Computed values

1. (100) GaMo6Ge surface [Pm-3]: r²SCAN surface formation energy 2.66 J/m^2
2. Lu (lutecium) [P6_3/mmc], (0001) slab: r²SCAN+rVV10 surface formation energy 1.45 J/m^2
3. (112) CuZrGe2 surface [P4/nmm]: r²SCAN surface formation energy 1.54 J/m^2
4. (3-2-12) Rh3Se8 surface [R-3]: r²SCAN+rVV10 surface formation energy 0.93 J/m^2
5. (001) PtNi7Si8 surface [P-1], no spin: r²SCAN+rVV10 surface formation energy 2.17 J/m^2
6. (012) GaBiO3 surface [Pcca]: r²SCAN surface formation energy 0.65 J/m^2
7. ZrSnF6 [P2/c], (100) surface: r²SCAN surface formation energy 0.20 J/m^2
8. (110) W3Ta2 surface [I4/mmm]: r²SCAN surface formation energy 3.18 J/m^2
9. La6MoO12 [R-3], (0001) surface: r²SCAN surface formation energy 0.68 J/m^2
10. (001) Nb5Ta2Ti5 surface [C2/m]: r²SCAN surface formation energy 1.98 J/m^2
11. Mg2GeO4 [Pnma], (121) surface: r²SCAN (remark: perhaps lowered by a distortion) surface formation energy 1.36 J/m^2
12. (100) Zn2MgO3 surface [Cmc2_1]: r²SCAN+rVV10 surface formation energy 1.37 J/m^2
13. (011) Ag16Cu8RhO32P7 surface [P1]: r²SCAN (remark: may be polar) surface formation energy 0.56 J/m^2
14. CdIn2GeN4 [Pmn21], (230) surface: r²SCAN surface formation energy 1.50 J/m^2
15. (110) SnHgRb2Te4 surface [I-42m]: r²SCAN+rVV10 surface formation energy 0.30 J/m^2
16. (102) Sn2InNa surface [P2_12_12_1]: r²SCAN surface formation energy 0.54 J/m^2
17. Ba3Pt4Sb4 [Immm], (121) surface: r²SCAN+rVV10 surface formation energy 0.58 J/m^2
18. (010) Ta12Gd3SbO36 surface [Cm]: r²SCAN surface formation energy 1.08 J/m^2
19. (0001) Y4As3 surface [R-3m]: r²SCAN surface formation energy 0.78 J/m^2
20. WB4 (tungsten tetraboride) [P6_3/mmc], (10-11) slab: r²SCAN surface formation energy 3.05 J/m^2
21. (101) Sn7Fe5 surface [I4mm]: r²SCAN surface formation energy 0.72 J/m^2
22. AlGePo [R-3m], (0001) surface: r²SCAN surface formation energy 0.04 J/m^2
23. (010) TcTi3 surface [Immm]: r²SCAN surface formation energy 2.27 J/m^2
24. (102) V8Y7PrO32 surface [I-4]: r²SCAN surface formation energy 1.04 J/m^2
25. (2-10) Au13Pt2 surface [P-1]: r²SCAN surface formation energy 0.97 J/m^2
26. (10-17) BiMg2N surface [R-3m]: r²SCAN surface formation energy 0.63 J/m^2
27. Zn2Ta2O7 [Fd-3m], (110) surface: r²SCAN (remark: perhaps lowered by a distortion) surface formation energy 0.78 J/m^2
28. (0001) layered lithium cobalt dioxide surface, no spin: r²SCAN (remark: may be polar) surface formation energy 2.71 J/m^2
29. (11-20) Sn2PtHf6 surface [P-62m]: r²SCAN surface formation energy 1.85 J/m^2
30. Sr5Ta4O15 [P-3m1], (10-13) surface: r²SCAN+rVV10 surface formation energy 1.34 J/m^2
31. Ce2O2Te [I4/mmm], (001) surface: r²SCAN (remark: may be polar) surface formation energy 1.33 J/m^2
32. (100) Pd5Tb2Li surface [I4/mmm]: r²SCAN surface formation energy 1.45 J/m^2